DFT results

crystal & space group & functional & redness a* less yellowness b* \\
\hline
Y$_2$In$_2$Se & R-3m & DFT-r2SCAN & -14.8 \\